Simulation summary

When a freestanding ZrO₂ membrane with (001) faces and 6 cation layers, derived from the monoclinic P21/c polymorph (2×1 cell, bare, doped with 2 N for O and 1 O vacancy per 54 Å² cell, dopants in the middle layers) is calculated with LDA on r2SCAN+rVV10 geometries (remark: not checked against measurements; the doped film is only metastable), the nitrogen incorporation energy with uptake of NH₃ and release of H₂O is 3.100 eV per N and the absolute change in vacuum-level offset upon doping is 0.13 eV.

We ran LDA on r2SCAN+rVV10 geometries on an unsupported (101) nanosheet comprising 6 cationic layers of t-Hf₀.₅Zr₀.₅O₂ (P42/nmc) (indexed on a 3.6 × 3.6 × 5.2 Å cell, Hf and Zr in alternate planes, with 2 H2O taken up on each face, doped with 2 N for O and 1 O vacancy per 45 Å² cell, dopants in the outermost cation layer at the face with the higher vacuum level before doping) (remark: not checked against measurements) and found that its nitrogen incorporation energy with uptake of NH₃ and release of H₂O is 1.439 eV per N.